Computed values

With r²SCAN on HSE06 geometries, we obtain for Al on Ge's site in alpha-quartz GeO2 (P3121) (charge 0, spin 1/2, about C1 symmetry, nucleus: Ge with 4 O at 1.71 to 1.75 Å, 3.48 Å from the atom with the most spin) (remark: HSE06, which gave the structure, may spread the hole too far; the isotropic part lacks core polarization) a ⁷³Ge isotropic HF parameter a of 1.72 MHz and a ⁷³Ge anisotropic hf coupling A_aniso (A∥ = A_iso + 2A_aniso) of -0.06 MHz.